Computed values

DFT (PBEsol) predicts that tetragonal Mg2TiRh4In (space group P4/mmm) has a formation energy of -0.65 eV/atom.

HSE06 hybrid DFT predicts that V4InAlC2 (space group P-6m2) has a formation energy of -0.54 eV/atom.

DFT-LDA gives monoclinic ordered Na0.5Li0.5HgI3 (space group Cm) (remark: doubtful: it includes the strain energy of another functional's geometry) a formation energy of -0.95 eV/atom.

HSE06 hybrid DFT predicts that trigonal Y3SeS2 (space group P-3m1) has a formation energy of -2.13 eV/atom.

DFT-LDA predicts that trigonal Sc3GaO6 (space group P-3m1) (remark: doubtful: it includes the strain energy of another functional's geometry) has a formation energy of -3.28 eV/atom.

DFT-LDA predicts that VIrCo (space group P63/mmc) has a formation energy of -0.46 eV/atom.

SevenNet-l3i5 (machine-learned potential) predicts that Cs2TeO4 (space group I4/mmm) (remark: doubtful: it relaxed to a cell whose proportions differ from the given one's by over 8%) has a formation energy of -1.28 eV/atom.

r²SCAN+D3(BJ)-ATM predicts that Sr2LaAgF8 (space group I4/mmm) has a formation energy of -3.81 eV/atom.

SCAN gives tetragonal TlNaCdSnS4 (space group I-4) a formation energy of -0.73 eV/atom.

r2SCAN meta-GGA gives CsGaTe2 (space group P-1) a formation energy of -0.89 eV/atom.

LDA+SOC predicts that Mg2LiAlSe4 (space group Cm) (remark: doubtful: it includes the strain energy of another functional's geometry) has a formation energy of -1.12 eV/atom.

MACE-MPA-0 (machine-learned potential) gives monoclinic NaAlSe2 (space group C2) a formation energy of -1.02 eV/atom.

r²SCAN+D3(BJ) predicts that trigonal ordered Na0.5Rb0.5Te0.5Se0.5 (space group P3m1) (remark: doubtful: it includes the strain energy of another functional's geometry) has a formation energy of -0.87 eV/atom.

DFT (PBEsol) gives AlB3N3As (space group R3m) a formation energy of -0.52 eV/atom.

r2SCAN meta-GGA predicts that orthorhombic ordered Sn0.75Ge0.25O2 (space group Immm) has a formation energy of -1.82 eV/atom.

PBEsol+SOC predicts that tetragonal SrAl2S4 (space group I422) has a formation energy of -1.47 eV/atom.